Calculated properties

## orthorhombic CoPdSi<sub>2</sub> (Pmc2<sub>1</sub>), using the IrPdSi<sub>2</sub> cell parameters
r2SCAN+rVV10 results
N(E) within ~0.2 eV of E<sub>F</sub>: 0.273 states/eV per atom

## trigonal TaRe<sub>2</sub>S<sub>5</sub>Se (P3m1)
DFT (PBEsol) results
remark: doubtful: it includes the strain energy of another functional's geometry
formation enthalpy: -0.59 eV atom⁻¹

## sphalerite (ZnS), +1% biaxial strain parallel to (111), zero out-of-plane strain
PBEsol+D3 results
total energy per atom referenced to zero strain: 1.867 meV/atom
average in-plane normal stress (+ tensile, − compressive): 1.999 GPa

## monoclinic ordered CdI<sub>0.5</sub>Cl<sub>2.5</sub> (C2)
HSE06 hybrid DFT results
effective mass of electrons: 1.33 m0

## PtNiCuAl3 (P3m1), +1.2% uniaxial strain along [1-100]
r2SCAN+rVV10 results
atomic volume: 13.0 Å³/atom

## hexagonal ordered W<sub>0.5</sub>Mo<sub>0.5</sub>S<sub>2</sub> (P-6m2)
HSE06+D3(BJ) results
calculated minimum direct band gap: 1.923 eV
experiment: W0.5Mo0.5S2 (alloy, P63/mmc): smallest direct gap = 1.86 eV (300 K, A exciton transition energy, exciton binding not added)

## orthorhombic ordered Ga<sub>0.2</sub>Al<sub>0.8</sub>N (Imm2)
r2SCAN meta-GGA results
remark: without LO-TO splitting
maximum zone-center phonon frequency (no LO-TO splitting): 802 cm⁻¹

## trigonal LaPtSbO<sub>6</sub> (P312), (0001) in-plane biaxial strain of -0.8%
HSE06 hybrid DFT results
calculated E<sub>gap</sub>: 4.21 eV

## wurtzite MgSe (P6<sub>3</sub>mc), (10-10) in-plane biaxial strain of -1.5%
r2SCAN+rVV10 results
total energy per atom referenced to zero strain: 2.671 meV/atom
average in-plane normal stress (+ tensile, − compressive): -1.067 GPa

## monoclinic Sr<sub>2</sub>Al<sub>2</sub>O<sub>5</sub> (C2/m)
HSE06 hybrid DFT results
calculated minimum direct band gap: 5.670 eV

## rhombohedral HfZrSnSe<sub>6</sub> (R3)
HSE06+D3(BJ) results
formation enthalpy: -1.11 eV atom⁻¹

## Pd2InF8 (C2/m), -1% uniaxial strain along [010]
HSE06 hybrid DFT results
N(E) within ~0.4 eV of E<sub>F</sub>: 0.116 states/eV per atom
total energy per atom referenced to zero strain: 0.572 meV/atom
σ (uniaxial, tension positive): -1.283 GPa

## Li2BaCaP2 (P-3m1)
MS1 results
effective mass of electrons: 0.51 m0

## cubic LiZnAs (F-43m), using the LiZnP cell parameters
DFT (PBEsol) results
Hill shear modulus: 53.41 GPa
Young's modulus (Voigt–Reuss–Hill average): 135.5 GPa
single-crystal elastic constant C11: 152.8 GPa
single-crystal elastic constant C12: 70.06 GPa
single-crystal elastic constant C44: 63.39 GPa

## tetragonal PtAu<sub>2</sub>In (P4/mmm)
DFT (PBEsol) results
atomic volume: 17.1 Å³/atom

## zinc blende BeS, (111) in-plane biaxial strain of -1.5%
r2SCAN meta-GGA results
atomic volume: 14.1 Å³/atom